First-principles data

Compound	Space group	Case	Theory	Result
GaInAsSb	R3m	(112̄0) slab, t_film = 8.8 Å	PBEsol+D3(BJ)	electron affinity 4.0 eV
W3GeSi5	Fmm2	(010) surface, 6.9 Å film	r²SCAN+rVV10	density of states within about 0.2 eV of the Fermi level 0.626 states/eV per atom
ZnHf₄Si	I422	-	PET-OMAD-S (machine-learned potential)	shear modulus (Hill average) 58.99 GPa; Young's modulus (Hill average) 151.4 GPa; elastic constant C11 186.9 GPa; elastic constant C12 78.02 GPa; elastic constant C13 85.74 GPa; elastic constant C33 173.4 GPa
Hf₄CN	Cmmm	(100) slab, t_film = 3.8 Å	DFT-PBEsol	density of states within about 0.2 eV of the Fermi level 0.925 states/eV per atom